compound  space group  functional  enthalpy of formation [eV atom⁻¹]
Ge2 Sb5 Sn2  #166  r2SCAN+rVV10  0.0